Calculated properties

hexagonal La2O3 (P-3m1), C on O's site, net spin 0 μB at charge +6 and 1 μB at charge +5, in a metastable form at charge +6 by HSE06 (remark: one charge is never the lowest (negative U); an unsure charge correction; other motions may carry the capture; such barriers missed their lab check, and real ones can be far lower) → Marcus activation energy for electron capture by the defect in charge state +6 0.03 eV
gaseous W(CO)5(OH2), name: aquapentacarbonyltungsten by G0W0@ωB97X-D3(BJ)//ωB97X-D3(BJ) (remark: not checked against measurements) → binding energy of the occupied level numbered 13 from the HOMO, degenerate sets counted once 20.8 eV, binding energy of the occupied level numbered 14 from the HOMO, degenerate sets counted once 33.3 eV, binding energy of the occupied level numbered 15 from the HOMO, degenerate sets counted once 34.2 eV
Si-H bond scission in SiH2(NH2)-H by HF2⁻ in aqueous solution, as a model of hydrogen-rich nitride or polysilazane, 3 further explicit waters, etchant at 1 mol/L, associative path by ωB97M-V/SMD//B3LYP-D4 (remark: this method missed its lab check) → Gibbs free energy of the reactant complex relative to the separated reactants at 25 °C 31.1 kJ mol⁻¹, G_rel of the 1st TS (forming Si–F bond, 25 °C, zero at separated reactants) 38.4 kJ mol⁻¹, G_rel of the 1st intermediate (adduct, T = 25 °C, referenced to separated reactants) -31.5 kJ mol⁻¹, free energy of the second transition state (formation of the Si–F bond) relative to the isolated reactants at 25 °C 3.0 kJ mol⁻¹, G_rel of intermediate 2 (adduct, 25 °C, reference: reactants at infinite separation) -17.1 kJ mol⁻¹, free energy at 25 °C of the third activated complex (cleavage of the Si-H bond) with the separated reactants taken as zero 33.8 kJ mol⁻¹
interstitial H near the interface of HfSiO4 on Si(001), 0.2 Å into the amorphous HfSiO4 from interface 1, the upper (001) face of Si against HfSiO4, bonded to 1 Hf + 1 Si at charge +1, bonded to 1 Si at charge -1, Fermi level at the VBM of Si, against H2 molecules by HISS (remark: one site in one model; not checked against measurements) → formation energy, charge state -1 1.76 eV
free-standing (110)-cut membrane of rutile-structured TiO2 (P42/mnm) comprising 6 cationic layers, 2×1 cell, bare, doped with 2 Gd for Ti and 1 O vacancy per 38 Å² cell, dopants in the second cation layer by one-shot HSE06 on r2SCAN+rVV10 orbitals and geometries (remark: not checked against measurements) → solution energy (taking up bixbyite Gd2O3 and giving off rutile TiO2) 0.364 eV per Gd
BAs (F-43m, cubic), substitutional N on the As site at the B-core 90° Shockley partial, Burgers vector 1/6⟨112⟩, line along ⟨110⟩, glide plane (111), core structure: glide set, with the double-period reconstruction, one defect per 13.5 Å of line by HSE06 on r2SCAN geometries (remark: the same calculation in r2SCAN missed its lab check in Si) → segregation energy to the dislocation for charge state 0, sign chosen so that positive means attraction 0.95 eV
bare GaAs(110), band of the rock of CH3 bonded to N (mixed with the umbrella of CH3 bonded to Si; the higher in wavenumber of 2 such; one mode per cell) at the reacting site after the step SiMe3(NMe2) → SiMe3* + NMe2*, 1.4 nm² cell by r2SCAN+rVV10 (remark: the product may have lower forms) → weight of the assigned motion in the band 59 %
N vacancy near the interface of SiO2 on Si3N4 (model 2), 4.9 Å into the amorphous Si3N4 from interface 2, at a site bonded to 3 Si, Fermi level at the VBM of amorphous Si3N4, against N2 molecules by r²SCAN (remark: one site in one model; the carrier is trapped on other atoms nearby; its rebonding leaves an atom further out short of a bond; not checked against measurements) → formation energy, charge state +2 1.53 eV
amorphous In2O3, In atom (bonded to 5 O; 3.18 Å from the defect) at interstitial H (charge +1; as a hydroxyl; nearest metals In at 2.6 Å, In at 2.7 Å, In at 2.8 Å, In at 2.9 Å and In at 2.9 Å) by LAK on r2SCAN geometries (remark: such values missed their lab check, which had only other elements; a learned potential made the glass) → QCC C_Q for In-115 -312 MHz
Y atom inserted into amorphous Ta3N5, charge +3, mean over cells by HSE06 on r2SCAN geometries (remark: not checked against measurements; a learned potential made the glass; a lower path may be missing) → barrier to diffuse 10 Å from its lowest-energy site 4.74 eV
a-InGaZnO (In:Ga:Zn = 10:1:1), O atom (bonded to 2 In, 1 Ga and 1 Zn at 1.91 to 2.16 Å), defect-free, quenched sample 5 by HSE06 on r2SCAN geometries (remark: such values missed their lab check; a learned potential made the glass) → ¹⁷O QCC (C_Q) 3.80 MHz
reaction Hf(CH3O)(MeCp)2(NH2)* → Hf(CH3O)(MeCp)2(NH)* + H* on Hf/N-terminated HfN(100) by rev-vdW-DF2 (remark: this method missed its lab check) → activation energy from the adsorbed reactant 1.29 eV